DFT results

With DFT (r2SCAN), we obtain for interstitial O in amorphous InGaZnO4 (charge 0, as a peroxide ion, with O bonded to Ga at 1.91 Å, Ga at 2.08 Å, and O bonded to Zn at 2.00 Å, In at 2.17 Å) (remark: a learned potential made the glass) a distance between the two bonded oxygen atoms of 1.476 Å, a largest harmonic vibrational wavenumber with only the defect atoms free to move of 900 cm⁻¹ and an average net Bader charge on that O of -0.71 e. Calculations on the reaction ZnEt2 → ZnEt* + Et* (ZnEt2 = diethylzinc) at a full inhibitor layer of aniline (bound by aniline → C6H6N* + ½ H2; 2.6 per nm²), less one molecule per cell, on Mo (110), bare (1.54 nm² periodic slab model) with r2SCAN+rVV10 (remark: not checked against measurements) yield a reaction energy before product desorption, relative to the separated reactants of -2.46 eV. With rev-vdW-DF2//r2SCAN+rVV10, we obtain for SiH2I2 on the pristine trigonal α-quartz SiO2 (0001) surface closed by siloxane bridges (adsorbed without dissociation, 0.70/nm²) (remark: not checked against measurements) an adsorption energy (negative if bound) of -0.29 eV. With ωB97M-V//ωB97X-D3(BJ), we obtain for the gas-phase dissociative ionization e⁻ + BMe(NMe2) → B(NMe2)⁺ + CH3 + 2 e⁻ (remark: not checked against measurements) a 0 K thermochemical limit for the reaction of 11.24 eV. With r2SCAN+rVV10, we obtain for the reaction C2H3O2* → C2H3O* + O* at a full inhibitor layer of acetic acid (bound by AcOH → C2H3O2* + ½ H2; 6.7 per nm²) on Cu (111), bare (1.48 nm² periodic slab model) (remark: this method missed its lab check on layers' densities and losses; the products may lie far above their lowest places) an E_rxn, adsorbed final state of 2.23 eV. Calculations on gaseous SiMe2(NHSiMe3) (name: dimethyl(trimethylsilylamido)silicon) with binary-encounter-Bethe (BEB) theory on Hartree-Fock orbitals with an ωB97M-V threshold (remark: not checked against measurements) yield a total electron impact ionisation cross-section at 50 eV of 22.1 Å², a total electron impact ionisation cross-section at 70 eV of 23.2 Å², a total electron impact ionisation cross-section at 100 eV of 22.3 Å², a total electron impact ionisation cross-section at 200 eV of 17.3 Å², a total electron impact ionisation cross-section at 500 eV of 9.98 Å² and a total electron impact ionisation cross-section at 1000 eV of 6.00 Å². With DD-r2SCAN, we obtain for the Os_Si defect in β-Si3N4 (N↑ − N↓ equivalent to 1 μB at q = -1 and 0 μB at q = -2, higher-lying local minimum at q = -1) (remark: one charge is never the lowest (negative U); the spin is unsure; such values missed their lab check) a free-to-bound emission linewidth at 0 K (electron capture in charge state -1) of 0.51 eV and a luminescence band width at 0 K for capture of a hole by the defect with charge -2 of 0.49 eV. With r2SCAN on HSE06 geometries, we obtain for the (F_O + H_i) complex in sapphire (Al2O3) (charge +1, spin 1/2, about C1 symmetry, nucleus: O with 4 Al at 1.86 to 1.99 Å and 1 H at 1.99 Å, 1.99 Å from the atom with the most spin) (remark: this charge is never the stable one) a nuclear quadrupole coupling constant of ¹⁷O of 2.26 MHz and a Voronoi atomic spin population ρ of 0.072 electrons. Calculations on the reaction Mo(PhEt)2 → Mo(PhEt)* + PhEt* (Mo(PhEt)2 = bis(ethylbenzene)molybdenum) at a full inhibitor layer of 3-hexyne (bound by hexyne → C6H9* + ½ H2; 2.8 per nm²), less one molecule per cell, on clean (100) surface of TiN (at a gas pressure of 10 Pa, in a 1.78 nm² simulation cell) with transition-state theory on rev-vdW-DF2//r2SCAN+rVV10 (remark: not checked against measurements; from a constrained structure, not a true saddle; the inhibitors move aside, over an unknown barrier; with estimated vibrations) yield a log10 k_fwd (k_fwd in s⁻¹, adsorbed reactant) at 250 °C of -3.5. With DFT (PBEsol), we obtain for the Σ83 (119)[1-10] symmetric tilt grain boundary in rock-salt TiC (remark: not checked against measurements; a lower structure may exist) an interfacial work of separation of 2.56 J/m2. With rev-vdW-DF2, we obtain for the dissociation of adsorbed CH2NH into adsorbed CH2N and H on Ru(0001) (remark: not checked against measurements) a ΔEr (each adsorbed species calculated separately) of -0.65 eV. Calculations on N in place of one Si atom in the top plane of the Mo/Si-terminated tetragonal MoSi2(110) surface (structural relaxation displaces nitrogen from the site) with BEEF-vdW on rescaled rev-vdW-DF2 geometries (remark: the same calculation in rev-vdW-DF2 missed its lab check on pure metals) yield a N-on-Si defect formation energy E_f (chemical potentials: gas-phase NH3 − 3/2 H2 for N, elemental solid for Si) of 1.57 eV and an energy change on moving the impurity to this site from an equivalent site 4.5 Å below the surface of -2.57 eV. With r2SCAN+rVV10, we obtain for EtCOOH adsorbed on Si(100)-(2×1), with one H on each dimer atom (coverage 0.85 per nm², reacted: 1 of its O on 1 Si, 1 of its C on 1 Si, inserted into a surface bond, and in the surface 1 Si-Si bond opened) (remark: not checked against measurements; other products may be lower) a reactive chemisorption energy, gas-phase reference (negative = exothermic) of -0.67 eV. With r2SCAN+rVV10, we obtain for a C atom (bonded to N and 2 C; C-N 1.37 Å, C-C 1.41 to 1.45 Å) of intact adsorbed benzotriazole on bare RuAl(110) (coverage 1.00 per nm²) a height above the topmost non-hydrogen atom of the adsorbate-free surface of 2.2 Å. With ωB97M-V/C-PCM//B3LYP-D4, we obtain for the aqueous cleavage of the Ge-O bond of GeF3-OGe(OH)3 (a cluster model of GeO2) by HF2⁻ (3 further explicit waters, etchant at 1 mol/L, associative path) (remark: this method missed its lab check; the change with temperature is unreliable) a per-bond log10 TST rate (rate in s⁻¹) for 1 M etchant at T = 80 °C of 7.2. Calculations on the gas-phase reaction AlBr3(PMe3) → AlBr3 + PMe3 with a collision-limit estimate on CCSD(T)//PBE0-D3(BJ) (remark: not checked against measurements) yield a log10 of an upper bound on the high-pressure rate constant in s⁻¹ at 200 °C of 1.9, a log10 of an upper bound on the high-pressure rate constant in s⁻¹ at 300 °C of 4.9 and a log10 of an upper bound on the high-pressure rate constant in s⁻¹ at 400 °C of 6.9.